First-principles data

Task: estimate the PBEsol result for B2 YZn (Pm-3m) (at 0.5 GPa) (remark: without LO-TO splitting).
Answer: highest optical phonon frequency at Γ 147 cm^-1

Task: estimate the PET-OMAD-S (machine-learned potential) result for B2CTe (I-42d).
Answer: compression modulus 177 GPa

Q: What does r²SCAN give for In2Ga5P6Sb (R3m)?
A: The volume is 23 Å³/atom.

Q: What does HSE06 give for YPt2NiB (P4/mmm)?
A: The ΔE_f is -0.7 eV atom⁻¹.

Task: estimate the PBEsol result for magnesium hexafluorogermanate (Fm-3m) (cell parameters taken from MgTiF6) (remark: without LO-TO splitting).
Answer: highest optical phonon frequency at Γ 635 cm^-1

Task: estimate the r²SCAN result for Ti5VAl2C4 (P3m1).
Answer: theoretical density 4.400 g cm⁻³, average nearest-neighbour interatomic distance 2.204 Å, lattice parameter a 3.044 Å, unit-cell parameter c 18.45 Å and ⟨d⟩ from the V site to its 3 NNs 2.019 Å

Q: What does HISS give for PtTa2S4Se2 (C2/m)?
A: The electronic DOS in a window of about ±0.2 eV centered on the Fermi energy is 0.087 states/eV per atom.

Task: estimate the PBEsol+SOC result for IrRuNi2Si2 (P4mm).
Answer: electronic DOS in a window of about ±0.4 eV centered on the Fermi energy 0.968 states/eV per atom, maximum local spin moment 0.223 μ_B and maximum magnitude of the site-projected orbital moment 0.014 μ_B

Q: What does PET-OMat-S (machine-learned potential) give for OsIn3 (P42/mnm)?
A: The C44 is 65.83 GPa, the Voigt-Reuss-Hill Poisson ratio ν_VRH is 0.260, the longitudinal wave speed c_L in a polycrystal is 4.140 km s⁻¹, the polycrystalline transverse sound velocity is 2.357 km s⁻¹ and the Debye temperature from elastic constants is 273.2 K.

Q: What does LDA give for YNiB2 (Amm2)?
A: The electronic DOS in a window of about ±0.2 eV centered on the Fermi energy is 0.652 states/eV per atom and the average Fermi velocity is 2.598 10⁵ m/s.

Q: What does PBEsol give for FrPtH (Cmcm)?
A: The compression modulus is 26 GPa.

Q: What does HSE06 give for MgZnO2 (C2/c) (remark: doubtful: it includes the strain energy of another functional's geometry)?
A: The ΔE_f is -2.0 eV atom⁻¹.

Task: estimate the r²SCAN result for BaSnO3 (R-3c) (on the lattice of PbSnO3) (remark: doubtful: this method may have relaxed the cell to another structure than the given one).
Answer: softest optical mode frequency at q = 0 (negative if unstable) 143.7 cm^-1

Task: estimate the rVV10 result for Ga2Se5 (C2/m).
Answer: CBM effective mass 0.17 m_e

Task: estimate the rev-vdW-DF2 result for ZrTeS4 (P2/m) (remark: without LO-TO splitting).
Answer: highest optical phonon frequency at Γ 306 cm^-1

Task: estimate the PBEsol result for barium trisulfide (Aea2) (-1.2% strain applied along the [010] axis).
Answer: E_strain 0.354 meV per atom and σ_uniaxial (tensile > 0) -0.334 GPa

Q: What does PET-MAD-S 1.6 (machine-learned potential) give for Si2CN4 (Aea2)?
A: The softest optical mode frequency at q = 0 (negative if unstable) is 102.7 cm^-1.

Q: What does PBEsol give for Co2Al2Si (C2/m)?
A: The volume is 13 Å³/atom.

Task: estimate the optB88-vdW result for Li2NaInCl6 (R3).
Answer: volume 22 Å³/atom

Task: estimate the r²SCAN result for iridarsenite (iridium diarsenide) (P21/c).
Answer: Hill shear modulus 111.3 GPa, aggregate Young's modulus Y (VRH) 273.8 GPa, Voigt-Reuss-Hill Poisson ratio ν_VRH 0.230, longitudinal wave speed c_L in a polycrystal 5.443 km s⁻¹ and polycrystalline transverse sound velocity 3.223 km s⁻¹

Q: What does PBE0-1/3 give for CuInSnTe3Se (P1)?
A: The computed band gap E_g is 2.4 eV.

Q: What does LDA give for LuScTe2BrCl (Pmm2) ((001)-plane biaxial strain: +3%, cell clamped out of plane)?
A: The E_strain is 15.51 meV per atom and the average in-plane stress (tensile positive) is 2.843 GPa.

Task: estimate the r²SCAN result for CsLaSTe (R3m).
Answer: softest optical mode frequency at q = 0 (negative if unstable) 51.44 cm^-1, ⟨ε_∞⟩ 5.067, isotropically averaged refractive index n(λ → ∞) 2.251 and Δn (n_e − n_o) -0.252

Task: estimate the PET-OMAD-S (machine-learned potential) result for Ba2Sr2Cd4Si3Ge (I4mm).
Answer: softest optical mode frequency at q = 0 (negative if unstable) 63.27 cm^-1